{"compound": "scheelite europium orthovanadate", "method": "DFT-r2SCAN", "energy above the convex hull [meV per atom]": 12, "cohesive energy [eV/atom]": 6.01, "mass per unit volume [g cm⁻³]": 5.99}